Formula; Case; Theory; Remark; ΔE_r per H, empty vacancy (charge 0) + H₂(g) → filled vacancy (charge +1), Fermi level at the conduction-band minimum, negative = exothermic [eV]; ΔE_r per H, empty vacancy (charge +2) + H₂(g) → filled vacancy (charge +1), Fermi level at the conduction-band minimum, negative = exothermic [eV]
an O vacancy holding one H in amorphous InGaZnO4; mean over 4 sites with 3 In + 1 Ga around the site; DFT-HSE06; "a learned potential made the glass; not checked against measurements"; -0.48; -0.23